formula	case	functional	remark	F-F distance at the transition state (a bond that the reaction breaks) [Å]	lower bound on the transition state's imaginary frequency [cm-1]
dimer-reconstructed Si(100)-(2×1) surface with each dimer atom capped by one F	etch step F2(g) → F (on a further Si) + F (on its neighbour Ge and a further Si), with the surface's Ge-Si parted (the first reaction of F2 near the Si-Ge back bond of (*Ge)2SiF2; once the site has reacted with 1 F2; Ge in place of two of the site's Si neighbours), 1.18 nm² cell	r²SCAN+rVV10	the saddle may be that of another motion	1.41	62